the manganese–rubidium neutral-atom pair in isolation (different orbitals for different spins, lowest state found) was studied in scalar-relativistic PBE0 (remark: unlike r2SCAN's), where its excess of α over β electrons at an interatomic distance of 0.35 Å equals 2, its excess of α over β electrons at an interatomic distance of 1.4 Å equals 2 and its excess of α over β electrons at an interatomic distance of 3 Å equals 6.
Within ωB97X-D3(BJ), gaseous LiCl (name: lithium chloride) is found to have a lithium–chlorine distance of 2.018 Å.